Computed values

According to HSE06, the neutral indium vacancy in Pt5In [C2/m, No. 12] (36-atom cell) has a DOS within ~0.4 eV of E_F of 0.751 states/eV per atom. According to LDA, the neutral hafnium vacancy in ordered Hf0.5Ti0.5CuGe2 [P4mm, No. 99] (32-atom cell) has a DOS within ~0.4 eV of E_F of 0.433 states/eV per atom. According to r2SCAN+rVV10, the neutral lithium vacancy in Li3BaTa4O12 [Im-3, No. 204] (40-atom cell) (remark: doubtful: the average over energy may be far from the value at the Fermi level itself, and can even change the other way) has a DOS within ~0.4 eV of E_F of 0.106 states/eV per atom. At the r2SCAN+rVV10 level, Rh4Cu2Ag3 [Immm] shows a DOS within ~0.4 eV of E_F of 1.145 states/eV per atom. At the OFR2 level, the neutral vanadium vacancy in VCuAl [I4mm, No. 107] (27-atom cell) shows a DOS within ~0.4 eV of E_F of 0.504 states/eV per atom. At the HSE06 level, oxygen incorporated on the nitrogen sublattice (site 4 of 7) in Hf4Zr2TiN7 [R3m, No. 160] (4.76% O) shows a DOS within ~0.4 eV of E_F of 0.278 states/eV per atom. According to r2SCAN+D3(BJ), 1T-NbTe2 has a DOS within ~0.4 eV of E_F of 0.558 states/eV per atom. At the TM level, yttrium incorporated on the tin sublattice in Cu3Au-type Pt3Sn (1 in 8) shows a DOS within ~0.4 eV of E_F of 0.388 states/eV per atom. At the AM05 level, the neutral oxygen interstitial in ZrPd9Sb2 [P4/mmm, No. 123] (24-atom cell) shows a DOS within ~0.4 eV of E_F of 0.437 states/eV per atom. According to r2SCAN+rVV10, RuPdSi4 [R-3m, No. 166] has a DOS within ~0.4 eV of E_F of 0.354 states/eV per atom. At the r2SCAN level, Au3Ag2Zn2 [C2/m, No. 12] shows a DOS within ~0.4 eV of E_F of 0.242 states/eV per atom. According to LDA (VWN), a neutral Ta vacancy in Hf3TaRu4 [P4/mmm] (32-atom cell) has a DOS within ~0.4 eV of E_F of 0.285 states/eV per atom.